| Formula | Symmetry | Case | Theory | Remark | Isotropic HFCC of ²⁹Si [MHz] | ²⁹Si anisotropic hyperfine parameter b (with A∥ = a + 2b) [MHz] |
|---|---|---|---|---|---|---|
| 4H-SiC | P63mc | Re on Si's site, 4H polytype, charge 0, spin 1/2, on the hexagonal site of Si, about Cs symmetry, nucleus: Si with 4 C at 1.88 to 1.90 Å, 3.12 Å from the atom with the most spin, mean of 2 alike | r2SCAN on HSE06 geometries | a mean over unlike nuclei or directions; the isotropic part lacks core polarization | -10.6 | -1.43 |